First-principles data

LiFe2Br6 [C2/c]
functional: r2SCAN+U+rVV10
net magnetization: 0.00 μB per atom